Simulation summary

Formula	Symmetry	System	Theory	Remark	Volumetric change [%]
trigonal Ti2WMoCo8	P3m1	at 3 GPa	PBEsol	-	-1.186
tetragonal In3Al2B2N7	I4mm	at 9 GPa	r2SCAN	-	-6.100
CdMn3Se2Te2	R3m	at 2 GPa	PBEsol	not the ground state	-4.638
tetragonal osmium(VIII) oxide	I-42m	at 2 GPa	HSE06+D3	-	-14.66
monoclinic SnH2F2	C2/c	at 1 GPa	r²SCAN+D3(BJ)	doubtful	-7.764
trigonal HfSnTe4	P-3m1	at 8 GPa	r²SCAN+D3(BJ)	-	-16.63
tetragonal iodine	I4/mmm	at 4 GPa	r²SCAN+D3(BJ)	-	-14.18
hexagonal Sr2Ag2PSb	P-6m2	at 0.5 GPa	r2SCAN	-	-0.983
trigonal Ga3BN2P2	P3m1	at 6 GPa	r2SCAN	-	-4.509
trigonal CaMgCo2Si2	P-3m1	at 6 GPa	r2SCAN	-	-5.841
MgTl2CdF6	P4/mmm	at 6 GPa	HSE06	-	-7.016
hexagonal Hf6CoGa2	P-62m	at 12 GPa	r2SCAN	-	-7.724
rhombohedral SnGe12Si	R3m	at 4 GPa	r2SCAN	-	-4.991
rhombohedral PtAgF6	R-3	at 12 GPa	r2SCAN	-	-15.72
rhombohedral MoAlO2	R-3m	at 4 GPa	r2SCAN	-	-1.787
hexagonal nitrogen	P63/mmc	at 1.5 GPa	HSE06+D3	-	-18.29